Computed values

Within r²SCAN, Sn_Ir at the Σ3 (112)[1-10] STGB in CsCl-type IrAl (substitutional at the most open Ir site, one solute per 0.88 nm²) (remark: not checked against measurements) is found to have an energy of the segregated solute minus that of the solute on a substitutional site in bulk IrAl of -0.75 eV.